First-principles data

Task: estimate the r²SCAN result for the (1-10) surface plane of Hf7ScN10 (space group P1).
Answer: surface formation energy 1.51 J/m²

Q: What does a learned potential give for Nb3Sc6C8 (space group P-31m) (pair: Nb Sc)?
A: The ML-potential energy change for the most favourable interchange of two atoms (ML-relaxed cells, not DFT-relaxed) is -0.17 eV and the E(lowest other ordering) − E(crystal) from an ML potential (ML-relaxed cells without DFT relaxation, smallest cells only unless clearly negative in another) is -25 meV/atom.